crystal & space group & system & functional & third-order force as a percentage of the second-order force for classical thermal displacements & four-phonon share of heat-carrying phonon scattering in per cent \\
\hline
Ba4MnSn3O12 & Im-3m & at 300 K & r2SCAN+U & 16 & 8 \\